{"compound": "InAgSO5", "space_group": "C2/c", "method": "DFT (PBEsol)", "remark": "without LO-TO splitting", "highest optical phonon frequency at Γ [cm⁻¹]": 1063}